| compound | space group | system | method | mean density of states in a window of roughly ±0.4 eV centred on EF [states/eV per atom] |
|---|---|---|---|---|
| Si2CGe | P3m1 | neutral antisite carbon on the silicon sublattice (CSi) (3-fold site), 36-site supercell | DFT-PBEsol | 0.241 |